L12 Ni3Fe, (111) surface plane, 8.2 Å film | vdW-DF-cx (remark: doubtful: it includes the strain energy of another functional's geometry) | surface energy: 2.74 J/m^2
HfCoNiSi2 [C2/m] | SevenNet-l3i5 (machine-learned potential) | V/N: 13.5 A^3/atom
In3GaO6 [R3], neutral Cu interstitial, 40-atom cell, from the pure elements | PET-OMAD-S (machine-learned potential) | formation energy: 2.82 eV
Sr3In [Fm-3m] | r2SCAN+rVV10 | theoretical E_gap: 0.00 eV
Th3Au4 [R-3], neutral Au_i center, 28-atom cell | r²SCAN | density of states within about 0.4 eV of the Fermi energy: 0.765 states/eV per atom
CdCl2 [R-3m], sheet, 1 layer | r2SCAN+D4 | cleavage energy: 0.16 J/m^2
GeC [P63/mmc], sheet, 1 layer | rev-vdW-DF2 | electron affinity: 2.98 eV
WMoTe4 [Pmn21], nanosheet, 1 layer | r2SCAN+rVV10 | density of states within about 0.2 eV of the Fermi energy: 0.136 states/eV per atom
Zn2SSe [P3m1], (11-20) surface plane, 7.9 Å film | PBE | average nearest-neighbor distance: 2.343 Å | vertical distance between the film's topmost and bottommost nuclei: 6.544 Å | minimum interatomic distance: 2.264 Å
osmium dioxide [P42/mnm], (100) surface plane, 4.5 Å film | PBEsol | density of states within about 0.2 eV of the Fermi energy: 0.891 states/eV per atom
Sb2SeTe2 [C2/m], (010) surface plane, 6.3 Å film | PBE (remark: doubtful: it includes the strain energy of another functional's geometry) | surface energy: 0.35 J/m^2
Ga3PAs2 [P3m1], Se_As center (site 3 of 4), 25% Se | LDA | lattice parameter along the a axis: 3.971 Å | unit cell dimension c: 19.11 Å | average distance from the impurity site to the 4 nearest atoms: 2.482 Å | change in average atomic volume: 2.360 %